Sc₃ZrBi₂ (No. 115); DFT-r2SCAN; density of states at the Fermi level 0.81 per eV per atom
Na₂TlCeSe₄ (No. 10); r2SCAN+rVV10; density of states at the Fermi level with spin-orbit coupling 0.72 per eV per atom
Hf₃Zr₃ZnBi₂ (No. 189); DFT-r2SCAN; L* 76; color coordinate a* -3; b* 4; colour coordinate C* (CIELAB) 5
InAtBr (No. 8); DFT-HSE06; calculated E_gap 2.71 eV
C15H10N2O2S (Cc); r2SCAN+rVV10; number of 2p electrons per nitrogen atom in filled states 3.6; N 2p-band center vs. VBM (occupied states) -4.71 eV; number of 3p electrons per sulfur atom in filled states 3.8; S 3p-band center vs. VBM (occupied states) -3.40 eV
Rb₂HfI₅Br (No. 107); r2SCAN+SOC; valence-band spin splitting Δv 0.00 meV; linear-in-k valence-band spin-splitting parameter 0.10 eV Å; CB spin splitting 0.00 meV
Y₄GaTeS₂ (No. 10); DFT-r2SCAN; unscreened Drude plasma energy 3.37 eV; smallest principal Drude plasma energy ħω_p 2.75 eV; energy of the lowest-lying plasmon 16.45 eV; solar-weighted absorptance of an optically thick sample 55 %; visible light transmission (VLT) through a 10 nm film 47 %; width of the hyperbolic frequency range 0.00 eV
Ca₂YAgTe₄ (No. 10); r2SCAN+rVV10; slope of Eg versus pressure -58.0 meV/GPa; calculated V(dE_g/dV) 2.79 eV; calculated change in the smallest direct energy gap per unit volumetric strain 1.94 eV; hydrostatic bulk modulus 48.2 GPa
Sr₂AgAu₃As₄ (No. 115); DFT-r2SCAN; interband imaginary permittivity ε″ at 0.5 eV 31; interband imaginary permittivity ε″ at 0.75 eV 24; interband imaginary permittivity ε″ at 1 eV 15; interband imaginary permittivity ε″ at 1.25 eV 12; interband imaginary permittivity ε″ at 1.5 eV 14; interband imaginary permittivity ε″ at 2 eV 11
Cs₂K₂BeAs₂ (No. 166); r2SCAN+rVV10; ΔEf -0.54 eV/atom
Fe₆Ge₂P (No. 189); DFT-r2SCAN; ε′(633 nm) -2.7; imaginary part of the dielectric function at 633 nm 26
Li4Pt2CdZn (P-4m2); DFT-r2SCAN; density of states at the Fermi level with spin-orbit coupling 0.26 per eV per atom
Ni₂IrPt₂ (No. 166); DFT-r2SCAN; 450 nm reflectance 68 %; 550 nm reflectance 69 %; 633 nm reflectance 73 %; 650 nm reflectance 75 %
Li₄SnVO₆ (No. 5); DFT-HSE06; calculated smallest direct gap 3.03 eV; calculated Eg^SOC 2.92 eV
K₃Na(SeO₃)₂ (No. 164); r2SCAN+SOC; band gap Eg including spin-orbit coupling (r2SCAN) 4.60 eV
Ti₆Zn₅Al (No. 65); DFT-r2SCAN; nearest-neighbour bond length d(Ti–Zn) 2.69 Å; nearest-neighbour bond length d(Ti–Al) 2.73 Å
Sc₆Rh₅Al (No. 71); DFT-r2SCAN; reflectance trough wavelength 480 nm; reflectance at the dip minimum 31 %
MnZnSb (No. 11); DFT-r2SCAN; density of states at the Fermi level 0.40 per eV per atom
Zr₄O₅N₂ (No. 1); DFT-r2SCAN; elastic constant C45 -28.0 GPa; elastic constant C46 1.3 GPa; elastic constant C56 -4.2 GPa
Mn₄Ni₁₅In (No. 123); DFT-r2SCAN; 3d-projected local density of states at the Fermi level per eV per manganese atom 0.20; 3d-projected local density of states at the Fermi level per eV per nickel atom 0.47; 5s-projected local density of states at the Fermi level per eV per indium atom 0.085; 5p-projected local density of states at the Fermi level per eV per indium atom 0.20
Na₃ZnB₅O₁₀ (No. 14); DFT-r2SCAN; EFG tensor eigenvalue Vzz for Zn 4.40 ×10²¹ V/m²; η of the EFG at Zn 0.19; Zn NQCC (absolute value) 13.0 MHz; highest NQR transition frequency for Zn 3.86 MHz
CaB₂Se₆ (No. 64); r2SCAN+rVV10; B NQCC (absolute value) 0.301 MHz; highest NQR transition frequency for B 0.171 MHz
Sc3OsO (Cmcm); DFT-r2SCAN; interband imaginary permittivity ε″ at 0.5 eV 32; interband imaginary permittivity ε″ at 0.75 eV 29; interband imaginary permittivity ε″ at 1 eV 21; interband imaginary permittivity ε″ at 1.25 eV 17; interband imaginary permittivity ε″ at 1.5 eV 16; interband imaginary permittivity ε″ at 2 eV 16
In2AlCrTe6 (C2/c); r2SCAN+rVV10; ΔEf -0.38 eV/atom
Fr₄HgBi₂ (No. 166); r2SCAN+rVV10; ΔEf -0.48 eV/atom
RbCu₂MnCl₈ (No. 2); r2SCAN+U+rVV10; Cu NQCC (absolute value) 97.3 MHz; highest NQR transition frequency for Cu 54.0 MHz; EFG tensor eigenvalue Vzz for Mn -4.38 ×10²¹ V/m²; η of the EFG at Mn 0.20; Mn NQCC (absolute value) 34.9 MHz; highest NQR transition frequency for Mn 10.4 MHz
Sc₆Sn₂As (No. 189); DFT-r2SCAN; EFG tensor eigenvalue Vzz for Sn 10.0 ×10²¹ V/m²; η of the EFG at Sn 0.00; EFG tensor eigenvalue Vzz for As -6.84 ×10²¹ V/m²; η of the EFG at As 0.00; As NQCC (absolute value) 51.4 MHz; highest NQR transition frequency for As 25.7 MHz
Zn₂(HPO₃)₂·5H₂O (No. 2); DFT-r2SCAN; average QTAIM atomic volume of Zn 9.5 Å³; average QTAIM atomic volume of H 3.5 Å³; average QTAIM atomic volume of P 3.8 Å³; average QTAIM atomic volume of O 17.4 Å³
Ti₃P (No. 82); DFT-r2SCAN; interband imaginary permittivity ε″ at 0.5 eV 81; interband imaginary permittivity ε″ at 0.75 eV 54; interband imaginary permittivity ε″ at 1 eV 39; interband imaginary permittivity ε″ at 1.25 eV 36; interband imaginary permittivity ε″ at 1.5 eV 30; interband imaginary permittivity ε″ at 2 eV 21
La₄AuSe₂S (No. 10); r2SCAN+rVV10; compression modulus 72 GPa
Ba8IrAu3 (C222); DFT-r2SCAN; density of states at the Fermi level with spin-orbit coupling 0.54 per eV per atom
K3Sr3AlP4 (P63mc); r2SCAN+rVV10; Sr NQCC (absolute value) 34.2 MHz; highest NQR transition frequency for Sr 5.61 MHz; EFG tensor eigenvalue Vzz for Al 0.86 ×10²¹ V/m²; η of the EFG at Al 0.00; Al NQCC (absolute value) 3.04 MHz; highest NQR transition frequency for Al 0.911 MHz